Simulation summary

crystal  symmetry  system  experiment  theory  result
V3Sb4  No. 12  -  -  r2SCAN  shear elastic modulus 38 GPa; elastic modulus 94 GPa
Zn2SiO4 phase IV  -  lithium-for-zinc substitution (Li_Zn)  -  the study of a defect (r²SCAN, against HSE06's band edges, with one trapped carrier's self-interaction removed)  defect formation energy for a midgap Fermi level, minimized over the allowed atomic chemical potentials 0.92 eV
Sn5Cu6Dy3  No. 71  -  -  r²SCAN+rVV10  shear elastic modulus 55 GPa; elastic modulus 140 GPa
(01-12) Mn2La3Sb3O14 surface  No. 166  -  -  r²SCAN+U  surface energy σ 1.40 J m-2
(201) NiErGe surface  No. 62  treated as non-magnetic  -  r2SCAN  work function φ 3.56 eV
Sr7Ag8Cd(AsO4)8  Cm  -  -  HSE06  mean atomic volume 15.1 A^3/atom
Cd36BSe24S12  No. 1  treated as non-magnetic  -  r²SCAN+rVV10  calculated electronic band gap 0.00 eV
TmPt7  Fm-3m  -  -  r2SCAN  formation energy from the elements -0.57 eV atom⁻¹
CdAsP  Pna21  -  -  r2SCAN  mean atomic volume 25.3 A^3/atom
double perovskite NbLuCa2O6  -  -  -  r2SCAN  formation energy from the elements -3.40 eV atom⁻¹
Mg4VO5  I4/m  -  -  HSE06  site magnetic moment (max.) 2.20 Bohr magnetons; volume magnetization μ_0M 0.00 T; min(E_non-FM) − E_FM -41 meV per magnetic atom
BiAuK2  No. 63  neutral vacancy on the bismuth sublattice (V_Bi)  -  r2SCAN  total magnetic moment change ΔM upon vacancy formation 0.00 Bohr magnetons
CsSbI4  No. 15  -  -  r²SCAN+rVV10  incompressibility 12 GPa
CaAl5  P6/mmm  -  -  r²SCAN+rVV10  formation energy from the elements -0.14 eV atom⁻¹
Zn2TiO4  P4322  -  Zn2TiO4 (spinel, Fd-3m): density = 5.12 g/cm³  r²SCAN+rVV10  density 5.39 g/cm3; formation energy with respect to competing phases 7 meV per atom; cohesive energy E_c 5.22 eV atom⁻¹
Y8Si11  No. 44  -  -  r2SCAN  incompressibility 91 GPa
(21-30) Co3Mo2Si Laves phase surface  -  -  -  r2SCAN  work function φ 4.39 eV
(100) Y3BCl3 surface  No. 214  -  -  r2SCAN  surface energy σ 0.67 J m-2
(10-10) SnB2O3F2 surface  No. 157  -  -  r2SCAN  ionization potential 6.65 eV
GaMnNi2  No. 139  -  GaMnNi2 (cubic austenite, Fm-3m): density = 8.1 g/cm³ (single crystal, composition close to stoichiometric)  r²SCAN+rVV10  density 8.48 g/cm3; formation energy with respect to competing phases -39 meV per atom; cohesive energy E_c 4.48 eV atom⁻¹; density of states at the Fermi level 0.35 per eV per atom
ZnCu2SiTe3S  No. 1  -  -  HSE06  calculated electronic band gap 1.48 eV
Ga2Co3Mn3  No. 160  -  -  r2SCAN  shear elastic modulus 85 GPa; elastic modulus 213 GPa
Zn4Ba4N  No. 139  -  -  r²SCAN+rVV10  mean atomic volume 29.4 A^3/atom
LaNiB3O7  Cmme  -  -  r²SCAN+U+rVV10  density 5.22 g/cm3; formation energy with respect to competing phases -28 meV per atom
W4Sr7O19  No. 12  vanadium-for-strontium substitution  -  the study of a defect in HSE06 (with r²SCAN's lattice and size correction)  distance of the deepest charge transition level from the closer band edge, calculated with HSE06 1.96 eV
(110) Si2Te surface  No. 121  -  -  r²SCAN+rVV10  surface energy σ 0.56 J m-2
InVO4  Cmcm  neutral O vacancy, O-rich  -  r2SCAN  formation energy E_f 4.58 eV
Zn2RhLi5  No. 166  -  -  r2SCAN  incompressibility 39 GPa
ZrAg2Te3  No. 12  -  -  evGW0  calculated electronic band gap 1.02 eV
(010) β-BeLi2SiO4 surface  -  -  -  r2SCAN  semi-local DFT electron affinity (EA) 0.15 eV; semi-local DFT ionization potential (IP) 7.06 eV
VHfP  No. 62  hydrogen at an interstitial site (H_i)  -  r2SCAN  E_bind (single H interstitial) -0.21 eV; relaxation volume of one H interstitial 2.4 Å³; change in total magnetization of the cell upon insertion of one H atom 0.00 Bohr magnetons
Na2SiP2  No. 72  -  -  DD-RSH-CAM  calculated DD-RSH-CAM minimum direct gap minus fundamental gap 0.46 eV